HSE06 run on bixbyite In2O3 (Ia-3), Ga on In's site next to a vacancy of In, charge 0, spin 1/2, on the In site with 6 O at a mean 2.19 Å and the In site with 6 O at a mean 2.19 Å, about C1 symmetry, nucleus: In with 6 O at 2.09 to 2.49 Å, 2.49 Å from the atom with the most spin (remark: the isotropic part lacks core polarization) finished: principal ¹¹⁵In hyperfine value (smallest in size) = -29.3 MHz, principal ¹¹⁵In hyperfine value (middle in size) = -30.7 MHz, principal ¹¹⁵In hyperfine value (largest in size) = -31.7 MHz